The chlorine-arsenic pair (Cl(C)–As(Si)) in 4H-SiC (4H polytype, charge -1, spin 1/2, on the hexagonal site of C and the hexagonal site of Si, about C1 symmetry, nucleus: C with 4 Si at 1.87 to 1.89 Å, 4.41 Å from the atom with the most spin) was studied in r2SCAN on HSE06 geometries, where its net spin on the atom (in its Voronoi cell) equals 0.014 electrons.
Within r2SCAN on HSE06 geometries, Ti on Hf's site next to Zr on Hf's site in monoclinic HfO2 [P21/c] (charge +1, spin 1/2, about C1 symmetry, nucleus: Zr with 7 O at 2.03 to 2.24 Å, part of the defect, 2.24 Å from the atom with the most spin) is found to have a net spin on the atom (in its Voronoi cell) of -0.013 electrons.
Within HSE06, Nb on Zr's site next to a vacancy of O in monoclinic ZrO2 [P21/c] (charge 0, spin 1/2, on the O site with 4 Zr at a mean 2.21 Å, about C1 symmetry, nucleus: Zr with 7 O at 2.05 to 2.27 Å, 3.57 Å from the atom with the most spin) is found to have a net spin on the atom (in its Voronoi cell) of 0.003 electrons, a net s spin on the atom (in its PAW sphere) of 0.001 electrons and a net d spin on the atom (in its PAW sphere) of 0.002 electrons.